formula; case; method; remark; result
amorphous-phase WO3; reaction W-O + H2S → W-SH + H-O of one molecule with one W-O bond, at one 1.7 Å bond picked for a low transition state, with the attacked W bonded to 4 O, and the leaving O to 1 W; r2SCAN+rVV10; "a learned potential made the glass; other bonds change too; its cells are open ones, with large voids"; zero-point correction to the energy of the molecule beside the bond before it reacts (relative to the free gas and the empty glass) 0.10 eV
Si22C22O33H66 supercell representing low-k OSG (SiCOH) with one terminal methyl per Si; reaction Si-O + H2S → Si-SH + H-O of one molecule with one Si-O bond, for one 1.64 Å Si–O bond selected for low transition-state energy, attacked Si coordinated by 3 O and 1 C, leaving O by 2 Si, Si–O–Si angle 127°; r2SCAN+rVV10; the glass is a bond-switching model; "zero-point correction to the energy of the molecule beside the bond before it reacts (relative to the free gas and the empty glass) 0.04 eV; zero-point correction to the reaction energy (from the free gas and the empty glass) 0.13 eV"